First-principles data

crystal	space group	system	theory	remark	ΔE_sub [eV]
2H-NbS2	P63/mmc	As substituting for S, 1 in 16	r2SCAN+D3(BJ)	-	1.94
La2Cu2P3	P-1, no. 2	Sb_P center (8-fold site), 1 in 12	PBEsol	-	1.07
Ti2In3	P4/m, no. 83	vanadium replacing Ti, 1 in 12	MACE-MPA-0 (machine-learned potential)	-	0.95
Ta3Mn	P4/mmm, no. 123	Zr_Ta center (13-fold site), 1 in 24	HSE06	doubtful: it includes the strain energy of another functional's geometry	0.57
Ti3TaMo8	Immm, no. 71	Pb_Mo center (next to 9 Mo, 2 Ta and 3 Ti), 1 in 24	r2SCAN	-	2.06
KNaMg2Bi2	P4mm	As substituting for Bi (site 1 of 2), 1 in 8	HSE06	doubtful: it includes the strain energy of another functional's geometry	-0.48
ScTe	P63/mmc, no. 194	Cl_Te center (site 2 of 2), 1 in 16	PBEsol+SOC	-	0.46
Zr2TiC3	I4/mmm, no. 139	W_Ti center, 1 in 5	r2SCAN+SOC	-	1.46
Mg3Y4Ga	P4/mmm	In substituting for Mg (next to 6 Mg and 8 Y), 1 in 12	SevenNet-l3i5 (machine-learned potential)	-	-1.10
Mg6Pd2Cu	P-3m1	Fe substituting for Cu, 1 in 4	r2SCAN+rVV10	-	1.25
Cs2PdSeTe	Cm, no. 8	Br_Te center, 1 in 7	HSE06	-	-0.13
CuHg2BSe4	I-4, no. 82	Ga_B center, 1 in 5	PET-MAD-S 1.6 (machine-learned potential)	-	-1.44
L10 NiPt	P4/mmm	Li substituting for Pt, 1 in 16	PBEsol	-	-0.16
HfVS2Se2	-	Cr substituting for V in a sheet, 1 in 6	r2SCAN	-	0.53
TiAl	Pmma, no. 51	Hf_Ti center (next to 6 Al and 6 Ti), 1 in 16	PBEsol	-	0.28
Pb3O4	P42/mbc, no. 135	Lu_Pb center (3-fold site), 1 in 12	HSE06	doubtful: it includes the strain energy of another functional's geometry	-3.60
hexagonal Ti3Sn	-	In_Sn center, 1 in 6	SevenNet-0 (machine-learned potential)	-	0.73
MnNiN2	I-42d, no. 122	Cu_Ni center, 1 in 8	r2SCAN	-	0.60
VPt2Se4Te2	C2/m, no. 12	Bi_Te center, 1 in 6	rVV10	-	0.06
ZnGeO3 ilmenite	-	Au_Ge center, 1 in 8	r2SCAN+rVV10	-	6.76
Ni2CuZn5	I4/mmm, no. 139	Pd_Cu center, 1 in 4	SevenNet-0 (machine-learned potential)	-	-0.83
CaMg2Au2	I4/mmm	Cd substituting for Mg, 1 in 10	r2SCAN-L	doubtful: it includes the strain energy of another functional's geometry	0.28
Hf2ZrS3Se3	R3, no. 146	Mo_Zr center, 1 in 4	MACE-MPA-0 (machine-learned potential)	doubtful: it includes the strain energy of another functional's geometry	3.11
Ca2AgO6At	R3, no. 146	Se_At center, 1 in 4	r2SCAN+D3(BJ)-ATM+SOC	doubtful: it includes the strain energy of another functional's geometry	-1.69